Calculated properties

L10 NiZn [P4/mmm], -1% [110] uniaxial strain
functional: DFT (r2SCAN)
density of states within about 0.2 eV of the Fermi level: 0.292 states/eV per atom

GaGe2SbTe5 [P3m1], biaxially strained by -1.6% in the (0001) plane
functional: rev-vdW-DF2
density of states within about 0.2 eV of the Fermi level: 0.335 states/eV per atom
energy relative to the unstrained cell: 3.347 meV/atom
mean in-plane stress, positive in tension: -1.174 GPa

B2 CoAl [Pm-3m], at 3 GPa
functional: DFT (LDA)
density of states within about 0.2 eV of the Fermi level: 0.400 states/eV per atom
mean Fermi velocity: 3.024 10⁵ m/s

CPb3 [P-4m2], biaxially strained by +2% in the (001) plane
functional: DFT (PBE)
density of states within about 0.2 eV of the Fermi level: 0.561 states/eV per atom
mean Fermi velocity: 6.405 10⁵ m/s
mean in-plane stress, positive in tension: 1.075 GPa

CdFeNiZn [Pmm2], biaxially strained by -1.2% in the (001) plane
functional: revPBE
density of states within about 0.2 eV of the Fermi level: 0.598 states/eV per atom
mean Fermi velocity: 3.553 10⁵ m/s
spin polarisation near the Fermi level: -48.25 %
largest spin moment on one atom: 2.707 μB

AlAsGaN [R3m]
functional: r²SCAN+D3(BJ)
density of states within about 0.2 eV of the Fermi level: 0.126 states/eV per atom

Mg4ReN4 [P-43m], +1.5% biaxial strain in the (001) plane
functional: DFT (PBEsol)
density of states within about 0.2 eV of the Fermi level: 0.538 states/eV per atom
spin polarisation near the Fermi level: 41.02 %
largest spin moment on one atom: 1.140 μB
energy relative to the unstrained cell: 4.312 meV/atom
mean in-plane stress, positive in tension: 3.735 GPa

S4SnTa [P-6m2]
functional: DFT (LDA)
density of states within about 0.2 eV of the Fermi level: 0.473 states/eV per atom